Calculated properties

Crystal	Symmetry	System	Functional	Root-mean-square displacement of Cd along one axis at 298 K by r2SCAN [Å]
Cd₄B₆O₁₃	I4̄3m, No. 217	element: Cd	r2SCAN, harmonic	0.079